Computed values

transition-state theory on rev-vdW-DF2//r2SCAN+rVV10 gives (dimethylamino)trimethylsilane adsorbed on (101) face of α-cristobalite (SiO2) bearing 4.9 OCH3 groups per square nanometer (1.63 nm² supercell, gas pressure 10 Pa) (remark: not checked against measurements; a lower, reacted state exists) a log10 of the equilibrium fractional coverage by the intact molecule, ignoring reactions (250 °C) of -10.7.